| compound | symmetry | theory | result |
|---|---|---|---|
| Ti2CuGa | P4/mmm | r2SCAN | 3d-projected electron count per Ti site in the occupied bands 2.9; titanium 3d band centre (filled states only, Fermi level at zero) -1.71 eV; 3d-projected electron count per Cu site in the occupied bands 9.6; copper 3d band centre (filled states only, Fermi level at zero) -3.35 eV; 4s-projected electron count per Ga site in the occupied bands 1.3; gallium 4s band centre (filled states only, Fermi level at zero) -6.97 eV |
| Y5Co2Al | I4/mcm | r2SCAN | 4d-projected electron count per Y site in the occupied bands 2.1; yttrium 4d band centre (filled states only, Fermi level at zero) -1.59 eV; 3d-projected electron count per Co site in the occupied bands 7.8; cobalt 3d band centre (filled states only, Fermi level at zero) -2.05 eV; 3p-projected electron count per Al site in the occupied bands 2.7; aluminum 3p band centre (filled states only, Fermi level at zero) -1.57 eV |